Simulation summary

formula; space group; system; method; remark; result
ScAgGe; P-62m; electrons; r²SCAN + spin-orbit coupling; The undoped crystal's own electrons and holes change the coefficient by 10 μV/K or more up to 10²¹ per cm³ at 300 K, up to 10²¹ at 600 K and up to 10²¹ at 900 K, and the second set's often at heavier doping and lower temperature too. Those values, of which some even have their sign reversed, hang on the overlap, and on giving electrons and holes the same relaxation time. r2SCAN can close a real gap. HSE06 gives these bands no gap; "S at carrier concentration 1e+18 cm⁻³ and T = 900 K 12 μV K⁻¹; S at carrier concentration 1e+19 cm⁻³ and T = 900 K 11 μV K⁻¹; S at carrier concentration 1e+20 cm⁻³ and T = 900 K 7 μV K⁻¹; S at carrier concentration 1e+21 cm⁻³ and T = 900 K -23 μV K⁻¹"
LuVO3 perovskite; -; -; r²SCAN+U; -; "u_rms(O) along a at 298 K 0.070 Å; rms displacement u_rms of O along [010] at T = 298 K 0.076 Å; rms vibrational amplitude of oxygen in the c direction at 298 K 0.072 Å"
FeP4; #20; at T = 300 K; r2SCAN meta-GGA; -; "median mean free path of heat carriers 67 nm; median vg (heat carriers) 4.5 km/s; median τph (heat carriers) 15 ps"
Ca4BiSbO; I4mm; electrons; r²SCAN + spin-orbit coupling; The undoped crystal's own electrons and holes change the coefficient by 10 μV/K or more up to 10¹⁸ per cm³ at 900 K, and the second set's often at heavier doping and lower temperature too. Those values hang on the gap, and on giving electrons and holes the same relaxation time. r2SCAN usually makes a gap too narrow. HSE06 gives these bands a gap of 1.09 eV; "maximum S²σ/τ at 300 K for abs(S) ≥ 100 μV/K 2.7 ×10¹⁰ W/(m K² s); maximum S²σ/τ at 600 K for abs(S) ≥ 100 μV/K 7.8 ×10¹⁰ W/(m K² s); maximum S²σ/τ at 900 K for abs(S) ≥ 100 μV/K 21 ×10¹⁰ W/(m K² s)"
Rh3VS4; #215; at T = 300 K; r2SCAN meta-GGA; -; "third-order force as a percentage of the second-order force for classical thermal displacements 19; percent of heat-carrying phonon scattering due to four-phonon processes 14; 100 × κC/(κP + κC) 5"
Cu3V2O8; P21/c; at 300 K; r2SCAN meta-GGA; -; "v_median of heat carriers along the axis of smallest κ 1.5 km/s; median relaxation time of heat-carrying phonons along the lowest-κ direction 11 ps"
Ca2Pd3O8; #166; -; r2SCAN meta-GGA; -; calculated electronic band gap 1.21 eV
CsK2Ag3Bi2; #166; -; r²SCAN+rVV10; -; "max. phonon frequency 182 cm-1; highest long-wavelength LO phonon frequency ωLO 182 cm-1; average phonon frequency ⟨ω⟩ 81 cm-1; ΘD from the first moment of the phonon DOS 155 K; largest gap in the phonon spectrum 26 cm-1; zero-point energy 15.0 meV per atom"
U2O(PO4)2; #64; -; r²SCAN+U; -; heat of formation -3.12 eV atom⁻¹
BiRhO3; #161; at T = 300 K; r2SCAN meta-GGA; -; "phonon frequency below which 50% of the heat is carried for a grain size of 100 nm 66 cm-1; phonon frequency below which 90% of the heat is carried for a grain size of 100 nm 241 cm-1"
MgGaAlTe2Se2; #1; -; r²SCAN+rVV10 and r²SCAN; signs depend on the cell's orientation; "piezoelectric constant e31 0.02 C m⁻²; piezoelectric constant e32 -0.02 C m⁻²; piezoelectric constant e33 0.01 C m⁻²; piezoelectric constant e34 -0.05 C m⁻²; piezoelectric constant e35 -0.03 C m⁻²; piezoelectric constant e36 0.15 C m⁻²"
Mg(BF4)2; C2/m; -; r²SCAN+rVV10; -; "square root of the per-axis mean-square displacement (MSD) of Mg at 0 K 0.053 Å; square root of the per-axis mean-square displacement (MSD) of B at 0 K 0.056 Å; square root of the per-axis mean-square displacement (MSD) of F at 0 K 0.069 Å"
Nd2OSeF2; #176; -; r2SCAN meta-GGA; without LO-TO splitting; highest Γ-point phonon frequency 520 cm-1
Cu2CdSiSe4; #121; at T = 300 K; r2SCAN meta-GGA; -; "phonon frequency at which cumulative κ_lat reaches 50% of the total 26 cm-1; phonon frequency at which cumulative κ_lat reaches 90% of the total 57 cm-1"
Ta2V3Si; #194; -; r2SCAN meta-GGA; -; "ωp (E ∥ a) 3.1 eV; plasma energy along the c axis 4.0 eV"
Sr2MnTiO6; #225; at T = 600 K; r²SCAN+U; -; "phonon frequency below which 50% of the heat is carried for a grain size of 100 nm 179 cm-1; phonon frequency below which 90% of the heat is carried for a grain size of 100 nm 385 cm-1"